Calculations on the (110) surface of MoB (space group I41/amd) (4.4 Å film) with DFT-r2SCAN (remark: doubtful: it includes the strain energy of another functional's geometry) yield a specific surface energy of 2.75 J/m2.
With DFT-PBEsol, we obtain for a slab model of the (100) surface of BiIn (about 12 Å thick, with arsenic in place of the outermost bismuth) (remark: doubtful) a D(E) averaged from about 0.2 eV below to about 0.2 eV above EF of 0.280 states/eV per atom.